According to PET-OMAD-S (machine-learned potential), the (10-10) face of GaN (film thickness 5.5 Å) has a surface energy γ of 1.58 J/m2.
According to Stillinger-Weber (force field), the (110) face of zinc blende ZnS (film thickness 17.1 Å) has a surface energy γ of 1.19 J/m2.
At the PET-OMat-S (machine-learned potential) level, the (110) face of TiZr2N3 (space group I4/mmm) (film thickness 6.8 Å) shows a surface energy γ of 1.10 J/m2.
According to r2SCAN+rVV10, the (001) face of rock salt ThN (film thickness 12.8 Å) (remark: doubtful: it includes the strain energy of another functional's geometry) has a surface energy γ of 1.53 J/m2.
At the MACE-MPA-0 (machine-learned potential) level, the (11-20) face of anti-CdI2-type Ti2O (film thickness 4.5 Å) shows a surface energy γ of 1.79 J/m2.
At the EAM (force field) level, the (010) face of NiCoFe (space group Imm2) (film thickness 7.0 Å) shows a surface energy γ of 1.85 J/m2.
At the DFT (PBE) level, the (10-10) face of PtSn3Te8 (space group P-3m1) (film thickness 11.1 Å) shows a surface energy γ of 0.29 J/m2.
According to revPBE, the (111) surface of PtIn2 (space group Fm-3m) (11.2 Å film) (remark: doubtful: it includes the strain energy of another functional's geometry) has a surface energy γ of 0.63 J/m2.
At the MEAM (force field) level, the (311) face of Cu2Ni (space group Fm-3m) (film thickness 11.4 Å) shows a surface energy γ of 1.21 J/m2.
At the PET-MAD-S 1.6 (machine-learned potential) level, the (101) face of ThCr2Si2-type Rh2BaAs2 (space group I4/mmm) (film thickness 7.7 Å) shows a surface energy γ of 0.88 J/m2.
At the DFT (PBEsol) level, the (11-20) face of ZnMnSe2 (space group P3m1) (film thickness 8.1 Å) shows a surface energy γ of 0.39 J/m2.
According to rigid-ion Morse (force field), the (100) surface of ZrSiO4 (space group I-4m2) (9.3 Å film) has a surface energy γ of 1.72 J/m2.
According to MACE-MPA-0 (machine-learned potential), the (11-20) face of MoHfN2 (space group P-6m2) (film thickness 4.5 Å) has a surface energy γ of 1.35 J/m2.
At the DFT (PBE) level, the (311) face of fluorite-type Al2Pt (film thickness 10.7 Å) (remark: doubtful: it includes the strain energy of another functional's geometry) shows a surface energy γ of 1.67 J/m2.
At the PET-OMat-S (machine-learned potential) level, the (0001) surface of La3Sc (space group P63/mmc) (5.7 Å film) shows a surface energy γ of 0.60 J/m2.
At the DFT (PBE) level, the (311) surface of Rh (space group Fm-3m) (9.1 Å film) (remark: doubtful: it includes the strain energy of another functional's geometry) shows a surface energy γ of 2.39 J/m2.